Formula  Space group  Functional  Result
monoclinic SnHCl3  P21/c  r²SCAN+rVV10  Sn-site Vzz -13.2 ×10²¹ V/m²; asymmetry parameter of the electric field gradient at Sn 0.23; H-site Vzz 2.23 ×10²¹ V/m²; asymmetry parameter of the electric field gradient at H 0.01; H NQCC (absolute value) 0.154 MHz; highest-frequency H NQR line 0.116 MHz
Fe2RhPd5  Pbam  r²SCAN  Fe-site Vzz 1.26 ×10²¹ V/m²; asymmetry parameter of the electric field gradient at Fe 0.29; Rh-site Vzz -1.47 ×10²¹ V/m²; asymmetry parameter of the electric field gradient at Rh 0.30
cubic La12Co6Bi  Im-3  r²SCAN  La-site Vzz -7.52 ×10²¹ V/m²; asymmetry parameter of the electric field gradient at La 0.53; La NQCC (absolute value) 37.5 MHz; highest-frequency La NQR line 7.79 MHz; Co-site Vzz -4.40 ×10²¹ V/m²; asymmetry parameter of the electric field gradient at Co 0.06
LaMg2Bi2  Cmcm  r²SCAN+rVV10  La-site Vzz 1.87 ×10²¹ V/m²; asymmetry parameter of the electric field gradient at La 0.22; La NQCC (absolute value) 9.31 MHz; highest-frequency La NQR line 1.98 MHz
cubic K2LiEuCl6  Fm-3m  r²SCAN+rVV10  K-site Vzz -0.123 ×10²¹ V/m²; asymmetry parameter of the electric field gradient at K 0.00; K NQCC (absolute value) 0.179 MHz; highest-frequency K NQR line 0.090 MHz; Li-site Vzz 0.00 ×10²¹ V/m²; Cl-site Vzz 3.23 ×10²¹ V/m²
Ti2Co3Ge  P63/mmc  r²SCAN  Ti-site Vzz -0.48 ×10²¹ V/m²; asymmetry parameter of the electric field gradient at Ti 0.00; Ti NQCC (absolute value) 2.86 MHz; highest-frequency Ti NQR line 0.612 MHz; Co-site Vzz 2.94 ×10²¹ V/m²; asymmetry parameter of the electric field gradient at Co 0.37
orthorhombic YBi2RuO8  Cmmm  r²SCAN  Ru-site Vzz 2.44 ×10²¹ V/m²; asymmetry parameter of the electric field gradient at Ru 0.99; Ru NQCC (absolute value) 27.1 MHz; highest-frequency Ru NQR line 7.19 MHz
orthorhombic SrRhZn4  Pmma  r²SCAN  Sr-site Vzz -1.65 ×10²¹ V/m²; asymmetry parameter of the electric field gradient at Sr 0.82; Sr NQCC (absolute value) 12.2 MHz; highest-frequency Sr NQR line 1.91 MHz; Rh-site Vzz -6.11 ×10²¹ V/m²; asymmetry parameter of the electric field gradient at Rh 0.48